Simulation summary

[HSE] Pb2LaNbO6 (space group I4/m), on the lattice of Ba2LaNbO6: nearest-neighbor distance averaged over all atoms = 2.177 Å, average nearest-neighbor distance at the 8-coordinate Pb site = 2.861 Å